Calculated properties

Formula, System, Functional, Remark, "d_min(Gd–S), q = +2 [Å]", "Δr(Gd) from the lattice site, q = +2 [Å]", "d_min(Gd–S), q = 0 [Å]", "Δr(Gd) from the lattice site, q = 0 [Å]", "d_min(Gd–S), q = -2 [Å]", "Δr(Gd) from the lattice site, q = -2 [Å]"
stibnite diantimony trisulfide, "Gd on the Sb site (GdSb), substitutional on Wyckoff letter c (multiplicity 4), sulfur coordination number 5, mean neighbour distance 2.70 Å", HSE06, this charge state isn't settled, 2.73, 0.92, 2.80, 0.50, 2.66, 0.36